DFT results

Formula  Symmetry  Method  Result
Co7Mn  Fm-3m  PBEsol+DMFT  largest lasting moment of a d shell in the paramagnet 2.875 μB; largest instantaneous moment of a d shell 3.230 μB
Cu3BaO4  Cmmm  PBEsol+DMFT  largest lasting moment of a d shell in the paramagnet 0.459 μB; largest instantaneous moment of a d shell 0.909 μB; mass enhancement of the quasiparticles 3.155